DFT results

GGA-PBEsol run on AuPt₃La [Imm2] finished: average bond length from Pt to its 9 closest atoms = 2.867 angstrom